DFT results

HSE06+D3 predicts that orthorhombic silicon disulfide (-1.5% uniaxial strain along [100], other dimensions held) has a mean NN distance of 2.125 Å, a minimum first-shell distance around S of 2.125 Å and a longest S–X distance (X = first-shell neighbor) of 2.125 Å.